DFT results

r2SCAN+D3(BJ)-ATM run on Cu8Rh(110) surface [I4/mmm], 21.5 Å thick film finished: work function = 4.6 eV
HSE run on Ca2SrTe3(001) surface [Immm], 6.8 Å thick film finished: mean distance to the nearest neighbour = 3.184 Å, distance between the film's outermost nuclei = 4.823 Å, shortest distance between two atoms = 3.107 Å
CAM-B3LYP run on CrIn2ScS6 [R3], neutral Sc_{In} center (site 1 of 2), supercell size: 40 atoms finished: calculated widest gap near the Fermi level = 5.231 eV, calculated gap between filled and empty levels = 5.231 eV, net spin moment of the cell = 12 μB, largest spin moment on one atom = 2.948 μB
HSE12s run on Sn2In6Ag3Au5 [Pmm2] finished: density of states within about 0.4 eV of the Fermi level = 0.284 states/eV per atom
PET-OMat-S+D3(BJ) (machine-learned potential) run on Pt4Rb2Se3S3 [P1] finished: bulk modulus = 33 GPa
rMS-RPBEl run on RaSb2O6(10-11) surface [P-31m], 11.0 Å thick film (remark: doubtful: it includes the strain energy of another functional's geometry) finished: surface energy = 0.6 J/m2
HSE run on LaSbP2 [Cm], Sr substituting for La, 1 in 9 finished: calculated gap between filled and empty levels = 0.000 eV
PET-OMat-S (machine-learned potential) run on GaHf2N [R3m], neutral V_{Ga} center, pure-element reservoirs, 28-atom supercell finished: defect formation energy = 2.4 eV
rVV10 run on Mo3WS6Te2 [P-6m2], neutral V_{Mo} center (next to 6 S), supercell size: 36 atoms finished: calculated gap between filled and empty levels = 0.000 eV
GGA-PBEsol run on TaB(100) surface [Cmcm], 8.2 Å thick film finished: surface energy = 4.5 J/m2
optPBE-vdW run on Cu8Au3 [C2/m] finished: density of states within about 0.4 eV of the Fermi level = 0.293 states/eV per atom
AM05 run on Pt9MnLa2 [P4/mmm], neutral V_{Pt} center (site 3 of 4), pure-element reservoirs, 24-atom supercell (remark: doubtful: it includes the strain energy of another functional's geometry) finished: defect formation energy = 1.2 eV